Q: What does r2SCAN give for WMoAl10 [No. 149] (+0.75% [1-100] uniaxial strain)?
A: The cell parameter a is 4.891 angstrom, the lattice constant c is 8.820 angstrom, the ρ is 5.018 g/cm3, the average nearest-neighbor distance is 2.735 angstrom, the smallest first-neighbour distance of aluminum is 2.729 angstrom and the longest Al–X distance (X = first-shell neighbor) is 2.867 angstrom.